First-principles data

Within PBEsol + Landauer transport, Ta at the Σ11 (113)[1-10] symmetric tilt grain boundary in fcc Ir (substituting for Ir, 8.16 solute atoms per nm²) (remark: the same calculation in r2SCAN missed its lab check on pure metals' clean boundaries; may not be converged) is found to have an increase in resistance-area product over the clean boundary of 0.619 fΩ m², a RA of 0.898 fΩ m², a mean electron reflection probability of 64.7 % and a Landauer conductance per unit area of 0.7209 ×10¹⁵ S/m². An O atom (bonded to 2 In and 1 Zn; 3.31 Å from the defect) at an O vacancy holding two H (charge +2; as one H on metal and a hydroxyl; the missing O was bonded to 3 In and 1 Zn; nearest metals In at 1.9 Å, In at 2.3 Å, Zn at 2.6 Å, In at 2.8 Å and In at 3.4 Å) in a-InGaZnO (In:Ga:Zn = 10:1:1) was studied in HSE06 on r2SCAN geometries (remark: such values missed their lab check; a learned potential made the glass), where its C_Q (e²qQ/h) of ¹⁷O equals 4.58 MHz. A Br atom (in Br3Hf; bonded to Hf; accepting an H bond from O; one of 3 alike) of the adsorbed product of the step O-H* + HfBr4 → O-HfBr3* + HBr on (101) face of alpha-cristobalite SiO2 carrying 4.9 hydroxyls per square nanometre as single silanols (coverage 0.61 per nm²) was studied in PBEsol ΔSCF on r2SCAN+rVV10 geometries (remark: not checked against measurements; the product may have lower forms), where its Br 3d5/2 BE shift (reference: Br attached to Hf in HfBr4 vapor) equals -1.17 eV. Within rev-vdW-DF2, WOI3* on W(110) (remark: some starts fell apart, so it may be short-lived) is found to have a vibrational zero-point energy change accompanying adsorption of 0.02 eV, a net Bader charge of the adsorbate of -1.40 e, a ΔΦ_ads at an area of 1.14 nm² per adsorbate of -0.78 eV and a harmonic ν_max of the adsorbate of 594 1/cm. atomic Cl adsorbed on Si(110), with one H on each top Si atom (coverage 0.80 per nm²) was studied in HSE06-D3//r2SCAN+rVV10 (remark: not checked against measurements; a bond of the surface opens), where its E_ads (negative for stable adsorption) equals -1.72 eV and its adsorption energy E_ads, with ½ E(Cl2) as the adsorbate reference equals -0.40 eV. N on O's site in α-Al2O3 [R-3c] (neutral, 1 unpaired electron, averaged over directions) was studied in r2SCAN + T-matrix and Boltzmann transport (remark: this method missed its lab check; leaves out scattering by the defect's spin or reorientation), where its 300 K lattice thermal conductivity at a defect density of 1E17 cm-3 equals 39.5 W m⁻¹ K⁻¹, its lattice component of the thermal conductivity at 300 K with 1 × 10¹⁸ defects per cm³ equals 39.5 W m⁻¹ K⁻¹, its κ_ph (T = 300 K, n_def = 1 × 10¹⁹ cm⁻³) equals 39.4 W m⁻¹ K⁻¹, its lattice contribution to the thermal conductivity at 300 K with 1 × 10²⁰ defects per cm³ equals 38.4 W m⁻¹ K⁻¹ and its lattice thermal conductivity (LTC) with 1 × 10^21 defects/cm^3 at T = 300 K equals 32.4 W m⁻¹ K⁻¹. the Al-O bond-breaking step in the wet etch of Al(OH)2(H2O)-OSi(OH)3 (cluster model of Al silicate) by aqueous HF with H3O⁺ (3 further explicit waters, etchant at 1 mol/L, its parts already together, a path on which the metal first binds the new group) was studied in r2SCAN-D4/SMD//B3LYP-D4 (remark: this method missed its lab check; includes the metal's uptake of water; the metal may hold too few waters; forms with a further bridge, which can be much lower, were left out), where its ΔG(separated reactants → reactant complex) at 25 °C equals -43.4 kJ mol⁻¹, its activation free energy ΔG‡ from the isolated reactants to TS1 at 25 °C (H transfer with formation of the Al-F bond) equals -11.9 kJ mol⁻¹, its relative Gibbs energy of intermediate 1 (bond intact, new group other than H2O on the metal center, 25 °C, separated reactants = 0) equals -95.9 kJ mol⁻¹, its Gibbs free energy of TS2 (2 H transfers) relative to the separated reactants at 25 °C equals -66.0 kJ mol⁻¹, its ΔG of the second intermediate vs. separated reactants (bond intact, new ligand other than H2O on the metal, 25 °C) equals -67.7 kJ mol⁻¹ and its G_rel of the 3rd TS (Al-O bond-breaking step, T = 25 °C, zero at isolated reactants) equals -26.5 kJ mol⁻¹. Within r2SCAN+rVV10, Si(OEt)4 adsorbed on bare MgO(100) (coverage 0.71 per nm², intact) (remark: not checked against measurements) is found to have an E_ads (negative for stable adsorption) of -2.18 eV. the gas-phase reaction Sn(SiMe3)4 → Sn(SiMe3)3 + SiMe3 was studied in ωB97M-V//PBE0-D3(BJ), where its enthalpy of bond dissociation at 298 K equals 287.8 kJ mol⁻¹, its Gibbs energy change on reaction at 298 K and 1 bar equals 225 kJ mol⁻¹, its Gibbs energy change on reaction at 500 K and 1 bar equals 180 kJ mol⁻¹ and its Gibbs energy change on reaction at 700 K and 1 bar equals 135 kJ mol⁻¹. Within ωB97X-D3(BJ), the gas-phase abstraction reaction of Ga(C2H5)3 with OH to give Ga(C2H4)(C2H5)2 and H2O is found to have a C–H bond distance (reacting bond, first reactant) of 1.10 Å, a BO_Mayer(C–H) of the reacting bond in reactant 1 of 0.97, a Hirshfeld atomic charge on gallium in reactant 1 of 0.50 e and a q_Hirshfeld(C) at the reaction site in the first reactant of -0.13 e. Within DFT (r2SCAN), Ru-capped CsCl-type IrAl(110) (thin melt-quenched cap) (layer of 32 atoms per nm², mean of 2 samples, 101 Å² surface cell) (remark: not checked against measurements; a learned potential made the layer; so thin a layer can crystallize, which makes the result depend on the cell; a wider cell would probably scatter more) is found to have a k∥-conserving fraction of electron reflection of 0.84 and an interband reflection probability of electrons of 0.05. Rh [Fm-3m, #225] (in tension along [110], other stresses relaxed) was studied in RPBE (remark: not checked against measurements), where its engineering tensile strain at peak stress equals 10 %. An In atom (bonded to 5 O at 2.04 to 2.21 Å) in a-InGaZnO4 (low density, 5.53 g/cc) (defect-free, quenched sample 7) was studied in HSE06 on r2SCAN geometries (remark: such values missed their lab check, which had only other elements; a learned potential made the glass), where its ¹¹⁵In nuclear quadrupole coupling constant (C_Q) equals 275 MHz. Within DFT (r2SCAN), the Σ19 (532)[-111] symmetric tilt grain boundary in L12 Al3Sc is found to have a largest interstitial void radius, measured to the nearest nucleus of 2.40 Å. HF attack in aqueous solution that breaks the Si–Si bond of the silicon model compound SiH3-SiH3 (3 further explicit waters, etchant at 1 mol/L, associative path) was studied in PBE0-D3(BJ)/SMD//B3LYP-D4 (remark: this method missed its lab check; in ωB97M-V/SMD it lies below a neighboring minimum, so is no barrier from that side), where its relative Gibbs free energy of TS1 (Si-F bond forming and 2 H transfers, 25 °C, separated reactants set to zero) equals 83.4 kJ mol⁻¹. Within r2SCAN ΔSCF on r2SCAN+rVV10 geometries, a surface Al atom (bonded to 6 Ni and 4 Al, and to O of the adsorbate; 0.1 Å above the adsorbate-free surface's top heavy atom) beside intact adsorbed H2O2 on bare (110) face of NiAl (coverage 1.08 per nm²) (remark: its lab check passed, but had no case like this; its calibration, in a metal, may not carry over; at best metastable, as a reacted form is lower) is found to have an E_B(Al 2p3/2) (E_F = 0, calibrated to one experimental line) of 72.75 eV. Within ωB97M-V//ωB97X-D3(BJ), the dissociation of GaH2F into GaH2 and F in the gas phase (remark: not checked against measurements) is found to have an energy required to break the bond at T = 0 K of 5.65 eV. Cl substituting for Al at the Σ3 (111)[1-10] symmetric tilt grain boundary in RuAl with the CsCl structure (substituting on the most open Al site, one solute atom per 0.62 nm²) was studied in DFT (r2SCAN) (remark: not checked against measurements), where its E_seg vs. substitutional solute in bulk RuAl (E_seg < 0: segregation favored) equals -0.58 eV. An F atom (bonded to 3 Cu of the surface; one of 2 alike) of reacted F2 (split into 2 × F (on Cu)) on adsorbate-free Cu (111) facet (coverage 1.14 per nm²) was studied in r2SCAN ΔSCF on r2SCAN+rVV10 geometries (remark: its lab check passed, but had no case like this; other products may be lower), where its E_B(F 1s) (E_F = 0, calibrated to one experimental line) equals 683.02 eV. Within ωB97M-V//ωB97X-D3(BJ), cleavage of free W(CO)4(OH2)⁺ into W(CO)4 and H2O with the charge remaining on W(CO)4 (remark: not checked against measurements; far from the other functionals) is found to have a ΔE of dissociation at 0 K of 1.85 eV. aqueous-phase scission of the indium–oxygen bond in In(OH)F(H2O)-OIn(OH)2(H2O) (a molecular model for In2O3) by H3PO4 (3 further explicit waters, etchant at 1 mol/L, a path on which the metal first binds the new group) was studied in LC-ωPBE-D3(BJ)/SMD//B3LYP-D4 (remark: this method missed its lab check; the metal has fewer neighbors than in many solids, so may react far more easily than its film; the metal may hold too few waters; ωB97M-V's barriers on metals are below measured ones; forms with a further bridge, which can be much lower, were left out), where its effective activation Gibbs energy at 25 °C (maximum rise above the lowest preceding minimum, reactants included) equals 43.6 kJ mol⁻¹ and its log10 of the reaction rate per bond in 1/s from the Eyring equation at 25 °C with 1 M etchant equals 5.2. Within r2SCAN+rVV10, a single Cu adatom on Mo(110) with Pt in a quarter of its top layer (remark: not checked against measurements; the added element's arrangement is assumed) is found to have an E_d (hopping, easiest direction) of 0.419 eV and an E_exch, barrier for swapping with a top-layer atom of 0.863 eV. gaseous NiCl⁻ (triplet, anion of: nickel monochloride) was studied in r2SCAN-D4//ωB97X-D3(BJ) (remark: the singlet is spin-contaminated, so the true gap is probably about twice this; a ground state's spin is unsure), where its electronic energy of the singlet state with respect to the triplet state equals 0.28 eV. Within RPBE + defect scattering theory, a phosphorus interstitial (P_i) in Al2Cu [I4/mcm, #140] (remark: not checked against measurements) is found to have a Tr(Δρ_0)/(3c) (c → 0) of 9.03 μΩ cm per at.%. C14 Laves phase Os2Lu ((0001) top surface, current in that plane and perpendicular to [11-20], single crystal with fully diffuse surfaces) was studied in r2SCAN + a Boltzmann size-effect model (remark: not checked against measurements; its bulk resistivity comes from a calculation that missed its lab check; the mean free path is too short for Boltzmann transport to be reliable), where its film resistivity ρ at t = 5 nm, T = 295 K equals 130 μΩ·cm, its film resistivity ρ at t = 10 nm, T = 295 K equals 123 μΩ·cm and its film resistivity ρ at t = 20 nm, T = 295 K equals 120 μΩ·cm. Within r2SCAN molecular dynamics, the recoil ejection of H from the surface of H-terminated Si0.5Ge0.5(100)-(2×1) (one H per dimer atom) (kick along the outward normal to the H atom, which has 1 H-Ge bond to the surface and is outermost, 1.22 nm² cell at 0 K, one trajectory after a recoil of 3.324 eV) is found to have a kinetic energy of H along the surface normal at t = 2.26 fs of 2.32 eV, a kinetic energy of H along the surface normal at t = 5.23 fs of 1.05 eV, a kinetic energy of H along the surface normal at t = 9.63 fs of 0.48 eV and a kinetic energy of H along the surface normal at t = 15.85 fs of 0.24 eV. Within hybrid DFT (HSE06), Co3HfB2 [P6/mmm, #191] (r2SCAN structure) (remark: the lattice has imaginary phonons at 295 K in one or more functionals) is found to have a ⟨v_F⟩ of 6.76 ×10⁵ m/s. Within hybrid DFT (HSE06), a titanium interstitial (Ti_i) in CuAu-ordered AlGaAs2 [P-4m2, #115] (an ordered alloy) (remark: a lower state may be missing; this method missed its lab check on levels) is found to have an emission FWHM at 300 K for electron capture in charge state +2 of 0.21 eV. a trivalent silicon defect (neighbors: 2 Ge + 1 Si) near the interface of Si-lattice-matched strained Si0.75Ge0.25(001) with a HfO2-on-SiO2 dielectric (0.6 Å into the Si0.75Ge0.25 from interface 4, the lower (001) face of Si0.75Ge0.25 against SiO2, total charge 0, reaction: Si-H + HF → Si-F + H2) was studied in HISS (remark: one path at one site in one model; the products have a lower arrangement; not checked against measurements), where its back-reaction barrier, E_b,rev equals 2.06 eV and its energy of reaction (final minus initial state) equals -0.19 eV. The initial uptake of dicarbonyl(methylcyclopentadienyl)(nitrosyl)molybdenum after the inhibitor bis(dimethylamino)dimethylsilane (100 Pa; a layer with a one-molecule gap in each cell wherever it stays) on bare TiN(100) versus amorphous Al2O3 with 7.2 OH per nm² (precursor at 10 Pa) was studied in transition-state theory on optB88-vdW//r2SCAN+rVV10 (no better than guessing on published processes) (remark: r2SCAN+rVV10 missed its lab check on sticking probabilities; first steps on ideal surfaces, not a film's selectivity; one patch of a glass that a learned potential made; the slab has a lower form; this approach missed its lab check on selectivity; uptake on TiN(100) may be too high), where its log₁₀ of the uptake selectivity ratio, TiN(100) over Al2O3, at 150 °C equals 8.3. Within scalar-relativistic CCSD(T), a pair of neutral B and Sb atoms in vacuum (lowest electronic state found, relative to the separate atoms) (remark: not checked against measurements) is found to have a pair potential V(r) at r = 1.5 Å of 2.989 eV, a pair potential V(r) at r = 1.6 Å of 0.683 eV, a pair potential V(r) at r = 1.8 Å of -1.463 eV and a pair potential V(r) at r = 2 Å of -2.066 eV. Within DFT (r2SCAN), Al solute at the (11-24)[1-100] STGB in hcp Ru (substituting for Ru, 3.1 solute atoms per nm²) is found to have a minimum Al–Ru separation of 2.36 Å, a Bader charge q_B of the Al impurity of 2.00 e and an increase in normal expansion over the pure, solute-free grain boundary of -0.01 Å.